Simulation summary

Compound; Symmetry; Theory; E_f [eV atom⁻¹]
ZrAgAl; Imma; PET-MAD-S 1.6 (machine-learned potential); -0.34